DFT results

- ZnO(0001) (wurtzite, hydroxylated, 5.6 bridging OH/nm²), surface O atom (bonded to H and 2 Zn; accepting an H bond from O, donating an H bond to O; 0.3 Å above the adsorbate-free surface's top heavy atom) beside reacted acetic acid (split into C2H3O2 (on Zn) and H (on O)), coverage 0.92 per nm²: r²SCAN on r²SCAN+rVV10 geometries (remark: the slab has an unscreened polarization field; other products may be lower) Bader charge of O (ground state) -1.33 e, Bader charge of O (with the core hole, counting its charge) -0.82 e
- a-In–Ga–Zn–O with cation ratio In:Ga:Zn = 1:3:6, O atom (bonded to 1 Ga and 3 Zn; to 2 Ga and 2 Zn without the defect; 3.35 Å from the defect) at interstitial H (charge +1; as a hydroxyl; nearest metals Zn at 2.4 Å, Ga at 2.4 Å, Ga at 2.5 Å, Ga at 2.5 Å and Zn at 2.6 Å): LAK on r²SCAN geometries (remark: such values missed their lab check; a learned potential made the glass; includes a lasting rearrangement of the glass; the sign means little, as η is near 1) quadrupole coupling C_Q of ¹⁷O 2.09 MHz
- polar orthorhombic (Pca21) ZrO2 with Ba on 3.12% of the cation sites and compensating vacancies on 1.56% of the O sites, (001) film at +1% biaxial strain, one quasi-random Zr31BaO63 cell, uniform polarization reversal through the tetragonal structure: r²SCAN+rVV10 (remark: not checked against measurements; the tetragonal structure is no minimum here, so the path may pass by others) switching barrier 46.9 meV per formula unit, energy of the reversed state relative to the start, with the dopants left in place 41.7 meV per formula unit, spontaneous polarization (half the charge switched along c) 43.0 μC/cm²
- gas-phase reaction Si(CH3)3(OC(CF3)(CHC(CF3)(O))) → Si(CH3)2(OC(CF3)(CHC(CF3)(O))) + CH3: CCSD(T)//PBE0-D3(BJ) reaction enthalpy at 298 K 147.8 kJ/mol
- gas-phase dissociation Si(CH2SiMe3)Cl3⁻ → Si(CH2SiMe3)Cl2⁻ + Cl: ωB97M-V//ωB97X-D3(BJ) (remark: not checked against measurements) dissociation energy at 0 K 2.82 eV
- Si2=N• dangling bond near the Si₃N₄/Si(001) interface, 0.1 Å into the amorphous Si3N4 from interface 1, total charge 0, reaction: N• + H2 → N-H + H: HSE06 (remark: one path at one site in one model; the released atom ends up bonded, not free; a carrier stays in the bands, so the reacting atoms have another charge; not checked against measurements) forward barrier 0.61 eV, reverse barrier 1.37 eV, reaction energy (final less initial state) -0.76 eV
- a 4-layer stack of InSe in AbbA BccB AbbA BaaB stacking, sites lettered from the bottom, anions in capitals: HSE06 on r²SCAN+rVV10 geometries (remark: not checked against measurements) mean electrostatic potential at layer 2's atoms minus layer 1's (from the bottom) 13.0 mV, mean electrostatic potential at layer 3's atoms minus layer 2's (from the bottom) 0.0 mV, mean electrostatic potential at layer 4's atoms minus layer 3's (from the bottom) -13.8 mV
- InGaZnO₄ (amorphous), reaction In-O + H2O → In-OH + H-O of one molecule with one In-O bond, at one 2.12 Å bond picked for a low transition state, with the attacked In bonded to 6 O, and the leaving O to 1 Zn and 2 In at angles of 116° and 138° to the bond: transition-state theory on r²SCAN+rVV10 (remark: not checked against measurements; a learned potential made the glass; other bonds change too; the search is unsure in glasses with a metal; includes the molecule's move from another atom, where it may react more easily; the attacked bond doesn't fully break; no tunnelling or back reaction) log10 of the rate constant in s⁻¹ (once the molecule is beside the bond, 400 °C) 12.6, log10 of the rate constant in s⁻¹ (once the molecule is beside the bond, 900 °C) 12.8
- α-aluminium oxide (space group R3̄c), P_Al, charge +2: r2SCAN displacement of P from the lattice site 0.09 Å
- cleavage of the Si–N bond by aqueous F⁻ in the Si(NH₂)₃-NHSi(CH₃)₃ cluster model of SiCN, 3 further explicit waters, etchant at 1 mol/L, associative path: ωB97M-V/SMD//B3LYP-D4 (remark: this method missed its lab check; ωB97M-V's Si-N barriers are far below those from measured etch rates) gas-phase electronic part of the Gibbs energy barrier at 25 °C 63.8 kJ/mol, continuum solvation part of the Gibbs energy barrier at 25 °C -57.6 kJ/mol, zero-point part of the Gibbs energy barrier at 25 °C 13.3 kJ/mol, thermal enthalpy part of the Gibbs energy barrier at 25 °C -5.7 kJ/mol, entropic (-TΔS) part of the Gibbs energy barrier at 25 °C 66.9 kJ/mol
- reaction AlH2(iPr-amd)* → AlH(iPr-amd)* + H* on Al-terminated θ-CuAl2(001), iPr-amd: N,N'-diisopropylacetamidinate: optB88-vdW//rev-vdW-DF2 (remark: this method puts whole depositions too far uphill) reaction energy (each species adsorbed separately) 0.11 eV
- wurtzite AlN with Zn on 2.08% of the cation sites and O on 2.08% of the anion sites, stress-free, one quasi-random Al47ZnN47O cell: r2SCAN (remark: not checked against measurements) lattice constant a 3.110 Å, lattice constant c 4.984 Å
- gas-phase reaction Ga(tBu)3 + NH3 → Ga(tBu)2(NH2) + isobutane: ωB97M(2)//PBE0-D3(BJ) (remark: not checked against measurements; the barrier from the reactants' complex may be much higher) activation enthalpy at 298 K (one step, from separated reactants) 65.3 kJ/mol
- dissociative electron attachment to gas-phase BF₃(OH₂) producing BF₃⁻ and H₂O: r²SCAN-D4//ωB97X-D3(BJ) (remark: not checked against measurements) thermochemical threshold energy at 0 K 0.74 eV
- a free-standing (001) film of 4 cation layers cut from polar orthorhombic (Pca21) ZrO2, polar axis c, 1×2 cell, with 1 × (O²⁻ added on the positive face and O²⁻ taken off on the negative face) per 53 Å² cell: r²SCAN+rVV10 (remark: not checked against measurements; it may have no barrier to the lower form; only metastable) mean bond length in cation layer 1 (counted from the polarization's positive face) 2.046 Å, mean bond length in cation layer 2 (counted from the polarization's positive face) 2.146 Å, mean bond length in cation layer 3 (counted from the polarization's positive face) 2.157 Å, mean bond length in cation layer 4 (counted from the polarization's positive face) 2.083 Å
- fluorinated monoclinic HfO2(001), with 7.6 bridging F per nm², after replacing 0.9 O per nm² by 2 F each, 1.05 nm² cell: r²SCAN+rVV10 (remark: a rebuilt layer, which a real surface needn't reach; the starting surface has a lower form) highest occupied level of the slab (relative to vacuum) -8.34 eV, lowest unoccupied level of the slab (relative to vacuum) -3.58 eV